At the LDA level, Cu₃ZnAl₂ (Imma, orthorhombic) shows a density of states within about 0.4 eV of the Fermi level of 0.199 states/eV per atom.